DFT results

When a Ba-site vacancy defect within a 180° ferroelectric domain wall lying in the (100) plane of tetragonal BaTiO3 (a and b constrained to SrTiO3 substrate values, total defect charge q = -2, defect at x, y, z = (0, 0, 0) in the non-polar parent phase cell, one per 65 Å² of wall area, no bowing or kinks during wall motion) is calculated with r2SCAN on r2SCAN+rVV10 geometries (remark: not checked against measurements; uncorrected for its images' field, which can attract the wall), the barrier to the wall stepping through the defect in the more favorable direction is 0.384 eV, the ΔE‡ of the domain-wall step through the defect, harder direction is 0.399 eV, the overall DW propagation barrier across the defect site (easier direction) is 0.399 eV and the overall migration barrier of the domain wall past the defect in the harder direction is 0.399 eV.
We ran r2SCAN on r2SCAN+rVV10 geometries on Sr impurity replacing Hf at the 180° DW on (010) in the polar o-phase (Pca2_1) of Hf0.5Zr0.5O2 (X_2^- mode changes sign across the DW, polar layers unshifted (locally Pbca), [001] layered cation ordering, q = -2, site (0, 0, 0) in the nonpolar reference cell, 1 defect/53 Å² of DW, DW motion by O shifts across the cation plane) (remark: not checked against measurements; uncorrected for its images' field, which can attract the wall) and found that its barrier to the wall stepping through the defect in the more favorable direction is 0.832 eV, its ΔE‡ of the domain-wall step through the defect, harder direction is 0.908 eV, its overall DW propagation barrier across the defect site (easier direction) is 0.891 eV and its overall migration barrier of the domain wall past the defect in the harder direction is 0.998 eV.
We ran r2SCAN on r2SCAN+rVV10 geometries on K replacing Ba at the 180° (100) DW in tetragonal-phase BaTiO3 (a and b constrained to SrTiO3 substrate values, total defect charge q = -1, defect at x, y, z = (0, 0, 0) in the non-polar parent phase cell, one per 65 Å² of wall area, no bowing or kinks during wall motion) (remark: not checked against measurements; uncorrected for its images' field, which can attract the wall) and found that its barrier to the wall stepping through the defect in the more favorable direction is 0.359 eV, its ΔE‡ of the domain-wall step through the defect, harder direction is 0.361 eV, its overall DW propagation barrier across the defect site (easier direction) is 0.361 eV and its overall migration barrier of the domain wall past the defect in the harder direction is 0.361 eV.
When Gd impurity replacing Hf at the 180° DW on (010) in the polar o-phase (Pca2_1) of Hf0.5Zr0.5O2 (X_2^- mode changes sign across the DW, polar layers unshifted (locally Pbca), [001] layered cation ordering, q = -1, site (0, 0, 0) in the nonpolar reference cell, 1 defect/53 Å² of DW, DW motion by O shifts across the cation plane) is calculated with HSE06 on r2SCAN+rVV10 geometries (remark: not checked against measurements; uncorrected for its images' field, which can attract the wall), the barrier to the wall stepping through the defect in the more favorable direction is 0.947 eV, the ΔE‡ of the domain-wall step through the defect, harder direction is 0.986 eV, the overall DW propagation barrier across the defect site (easier direction) is 0.947 eV and the overall migration barrier of the domain wall past the defect in the harder direction is 0.986 eV.